Computed values

According to GGA-PBEsol, InZn3YO6 (space group R3m) (in the ScZn3InO6 lattice) has a calculated smallest direct gap of 0.422 eV. At the GW (G₀W₀@r2SCAN) level, ordered GaP0.8Sb0.2 (space group R3m) (under an applied pressure of 1.5 GPa) (remark: doubtful) shows a calculated smallest direct gap of 0.869 eV.